At the r2SCAN meta-GGA level, V_O with 2 added H near the a-ZrO2/a-Al2O3 interface (0.1 angstroms inside the Al2O3 (amorphous) from interface 1) (remark: one site in one model; one charge is only metastable; the glass itself may hold the carrier; the passivant doesn't stay bonded at the defect; the same calculation in HSE06 missed its lab check) shows a +3/+2 trap level above the valence band edge of amorphous ZrO2 of -0.35 eV.